DFT results

Calculations on BiGaSe2Te (P3m1) with LDA yield a volume per atom of 25 Å³ per atom.
Calculations on CsLiAu2Cl6 (I-4m2) with PBEsol+D3(BJ) (remark: without LO-TO splitting) yield a highest phonon wavenumber at q = 0 (without LO–TO splitting) of 326 cm^-1.